Compound  Space group  Case  Theory  Result
intermetallic ZrNb2Al  P4/mmm  Sn substitutional on Al, substitution level 1/8  PET-OMat-S (machine-learned potential)  substitution energy 0.04 eV
ordered Hf2Al0.25Ga0.75N  R-3m  -  DFT (PBEsol)  volume 15.2 Å³ per atom